{"compound": "clean GaN(10-10)", "system": "Si atom (in H4Si2; bonded to 2 H and Si, and to N of the surface; one of 2 alike) of reacted Si2H6 (split into H4Si2 (on N) and 2 × H (on Ga)), adsorbed at an areal density of 1.01/nm²", "method": "r2SCAN+rVV10", "remark": "other products may be lower", "shortest bond length Si-H [Å]": 1.48, "longest bond length Si-H [Å]": 1.55, "bond length Si-Si [Å]": 2.39, "bond length Si-N (to the surface) [Å]": 1.74, "height above the adsorbate-free surface's top heavy atom [Å]": 1.6}
{"compound": "pristine (-111) facet of m-ZrO2", "system": "Si atom (bonded to 3 H and Si) of intact adsorbed Si2H6, adsorbed at an areal density of 0.75/nm²", "method": "r2SCAN+rVV10", "remark": "at best metastable, as a reacted form is lower", "shortest bond length Si-H [Å]": 1.49, "longest bond length Si-H [Å]": 1.52, "bond length Si-Si [Å]": 2.40, "height above the adsorbate-free surface's top heavy atom [Å]": 2.0}
{"compound": "bare (10-10) β-Si3N4", "system": "Si atom (bonded to 2 H and 2 Cl) of intact adsorbed SiH2Cl2, adsorbed at an areal density of 0.76/nm²", "method": "r2SCAN+rVV10", "remark": "at best metastable, as a reacted form is lower", "shortest bond length Si-H [Å]": 1.46, "longest bond length Si-H [Å]": 1.47, "shortest bond length Si-Cl [Å]": 2.03, "longest bond length Si-Cl [Å]": 2.27, "height above the adsorbate-free surface's top heavy atom [Å]": 2.5}